Computed values

Task: estimate the optB86b-vdW+U result for a gadolinium substitutional on yttrium in A-type Y2O3 in P-3m1, trigonal (1 out of 18).
Answer: total magnetization of the cell 7 Bohr magnetons and maximum spin magnetic moment on a single atom 6.842 Bohr magnetons

Task: estimate the PBEsol result for a copper substitutional on tin in Sr2SnO4 in P4_2/ncm, tetragonal (1 out of 4) (remark: doubtful: the moment doesn't fit the electron count, so bands are partly filled on this k-mesh).
Answer: total magnetization of the cell 0.778 Bohr magnetons and maximum spin magnetic moment on a single atom 0.312 Bohr magnetons

Task: estimate the r2SCAN+rVV10 result for Mn substituting for Fe in Fe2TiO5 in C2/c (1 in 8).
Answer: total magnetization of the cell 1 Bohr magnetons and maximum spin magnetic moment on a single atom 3.864 Bohr magnetons

Q: What does HSE12s give for neutral hydrogen at an interstitial site in MnZnFe4O8 in F-43m, cubic (supercell of 28 atoms)?
A: The total magnetization of the cell is 21 Bohr magnetons and the maximum spin magnetic moment on a single atom is 4.134 Bohr magnetons.

Task: estimate the PBEsol result for Hg substituting for Al in Ti3Co4Al in P4/mmm (1 in 4) (remark: doubtful: two programs disagree under PBEsol).
Answer: total magnetization of the cell 8.274 Bohr magnetons

Q: What does r2SCAN give for a selenium substitutional on nickel in spinel Ni2GeO4 (1 out of 8)?
A: The total magnetization of the cell is 14 Bohr magnetons and the maximum spin magnetic moment on a single atom is 1.688 Bohr magnetons.

Q: What does SCAN+rVV10 give for an iron substitutional on silver in AgNCO in R-3, rhombohedral (1 out of 6)?
A: The total magnetization of the cell is 3 Bohr magnetons and the maximum spin magnetic moment on a single atom is 2.913 Bohr magnetons.

Task: estimate the LDA result for a neutral titanium vacancy in CsTiTe2 in C2/c, monoclinic (supercell of 32 atoms).
Answer: total magnetization of the cell 4 Bohr magnetons and maximum spin magnetic moment on a single atom 1.143 Bohr magnetons

Q: What does LDA give for a neutral calcium vacancy in a sheet of CaO4Cl2 (supercell of 28 atoms)?
A: The total magnetization of the cell is 2 Bohr magnetons and the maximum spin magnetic moment on a single atom is 0.078 Bohr magnetons.

Q: What does PBEsol give for a neutral phosphorus-on-mercury antisite defect in Cs4HgP2 in R-3m, rhombohedral (supercell of 28 atoms)?
A: The total magnetization of the cell is 1 Bohr magnetons and the maximum spin magnetic moment on a single atom is 0.157 Bohr magnetons.

Task: estimate the r2SCAN result for a sulfur substitutional on selenium in Y2MnSe4 in I4_1/amd, tetragonal (1 out of 16).
Answer: total magnetization of the cell 20 Bohr magnetons and maximum spin magnetic moment on a single atom 4.495 Bohr magnetons

Q: What does r2SCAN+D3(BJ)-ATM give for La substituting for V in scheelite-type ScVO4 in I41/a (1 in 8)?
A: The total magnetization of the cell is 2 Bohr magnetons and the maximum spin magnetic moment on a single atom is 0.301 Bohr magnetons.